formula & system & functional & remark & doping reaction energy (reactant: bixbyite Y2O3, by-product: monoclinic HfO2) [eV per Y] & dopant-induced shift in the vacuum-level step ΔE_vac (dopant side minus far side) [eV] \\
\hline
a free-standing (-111) film of 6 cation layers cut from monoclinic (P21/c) HfO2 & bare, doped with 2 Y for Hf and 1 O vacancy per 44 Å² cell, dopants in the second cation layer & LDA on r2SCAN+rVV10 geometries & not checked against measurements; includes a move of the O vacancy to the surface & 0.159 & -0.77 \\